Computed values

With LDA, we obtain for the TiMo$_3$(010) surface (Cmmm) (film thickness 6.7 Å) a workfunction of 5.13 eV. With PBEsol+D3(BJ), we obtain for the KO(110) surface (Cmce) (film thickness 7.2 Å) a conduction band minimum below the vacuum level of 0.98 eV. With PBEsol, we obtain for the Zr$_8$Cu(100) surface (I4/mmm) (film thickness 14.2 Å) a mean density of states in a window of roughly ±0.2 eV centred on E$_F$ of 1.309 states/eV per atom. Calculations on the CuPtBiS$_3$(001) surface (P2$_1$2$_1$2$_1$) (film thickness 12.5 Å) with vdW-DF2 yield a conduction band minimum below the vacuum level of 4.50 eV. Calculations on CdHg2Zn2Se5 (Imm2) with PET-OMAD-S (machine-learned potential) yield a lowest q = 0 optical phonon frequency ν$_{opt}$ (minus sign if imaginary) of 16.11 1/cm. Calculations on Na substituting for Zn in chalcopyrite ZnSiP2 (I-42d) (1 in 8) with HSE06 (remark: doubtful: it includes the strain energy of another functional's geometry) yield a substitution energy E$_{sub}$ of 2.25 eV. Calculations on Ca$_4$ZnO$_5$ (I4) with r2SCAN+rVV10 yield a formation energy of -2.90 eV atom⁻¹. Calculations on the BaIn$_2$Te$_4$(101) surface (P4/nbm) (film thickness 10.9 Å) with PBEsol yield a specific surface energy of 0.43 J/m^2.